HSE run on diamond cubic silicon, interstitial hydrogen atom (H_i), net spin 0 μB at charge +1 and 1 μB at charge 0 (remark: one charge is never the lowest (negative U); from an extrapolated curve; such barriers missed their lab check, and real ones can be far lower) finished: electron capture barrier Eb (classical, CCD, initial charge state q = +1) = 0.15 eV
rev-vdW-DF2//r²SCAN+rVV10 run on amorphous Si3N4 with 4.3 NH2 and 4.3 NH per 100 Å² of surface, reaction N-H* + MoO2Cl2 → N-MoO2Cl* + HCl at a full inhibitor layer of methanesulfonic acid (bound by MeSO3H + NH2* → CH3SO3* + NH3; 3.4 per nm²), 1.16 nm² cell (remark: not checked against measurements; its edge-sharing tetrahedra may be unusually reactive; one patch of a glass that a learned potential made; the slab has a lower form) finished: ΔE‡ relative to the separated reactants = 1.17 eV, ETS − EIS, with the adsorbed state as initial state (IS) = 1.75 eV, reaction energy before product desorption, relative to the separated reactants = 0.22 eV, overall reaction energy, separated reactants to separated products = 0.49 eV
B2GP-PLYP-D3(BJ)//ωB97X-D3(BJ) run on reaction HfCl4(CO)(g) + e⁻ → HfCl4⁺(g) + CO(g) + 2e⁻ (remark: not checked against measurements) finished: thermochemical onset at 0 K = 11.70 eV
transition-state theory on optB88-vdW//r²SCAN+rVV10 run on bare (0001) face of ruthenium, triethylaluminium adsorbed on a full inhibitor layer of (dimethylamino)trimethylsilane (bound by SiMe3(NMe2) → SiC5H14N* + ½ H2; 1.9 per nm²), less one molecule per cell,, 1.57 nm² cell (remark: not checked against measurements; with estimated vibrations) finished: Arrhenius Ea for molecular desorption at 250 °C = 2.16 eV, common logarithm of k_des in s⁻¹ for the molecularly adsorbed species leaving intact at 150 °C = -5.9, common logarithm of k_des in s⁻¹ for the molecularly adsorbed species leaving intact at 250 °C = -0.9, common logarithm of k_des in s⁻¹ for the molecularly adsorbed species leaving intact at 350 °C = 2.4
r²SCAN + a Boltzmann size-effect model run on LiRuGa2 [Fm-3m], (110) top surface, current along [1-10], single crystal with fully diffuse surfaces (remark: not checked against measurements; its bulk resistivity comes from a calculation that missed its lab check) finished: thin-film resistivity at 295 K and 5 nm thickness = 30.2 uOhm cm, thin-film resistivity at 295 K and 10 nm thickness = 26.5 uOhm cm, thin-film resistivity at 295 K and 20 nm thickness = 24.8 uOhm cm
HSE06-D3(BJ)//r²SCAN+rVV10 run on bulk In2O3 [Ia-3], etch reaction 1/2 In2O3(s) + 3 HCl(g) + DME(g) → InCl3(DME)(g) + 1.5 H2O(g) (DME = 1,2-dimethoxyethane) (remark: only r2SCAN+rVV10 has a lab check's verdict; the last uptake includes an O atom's return to its site) finished: total reaction energy per atom removed = -1.45 eV
r²SCAN run on aluminum oxide (Al2O3) [R-3c], corundum-type structure, in shear on (0001) along [1-100], other stresses relaxed finished: Cauchy shear stress τ under 1.4% shear deformation = 2.09 GPa, Cauchy shear stress τ under 3.5% shear deformation = 5.15 GPa, Cauchy shear stress τ under 7% shear deformation = 9.87 GPa, Cauchy shear stress τ under 10.5% shear deformation = 13.8 GPa, Cauchy shear stress τ under 14% shear deformation = 16.7 GPa, Cauchy shear stress τ under 17.5% shear deformation = 17.6 GPa
PBE0-D3(BJ) run on gas-phase reaction GeCl3 → GeCl2 + Cl finished: reaction enthalpy for bond cleavage at 298 K = 199.4 kJ mol⁻¹, reaction entropy ΔSr (298 K, 1 bar) = 125 J/(mol K)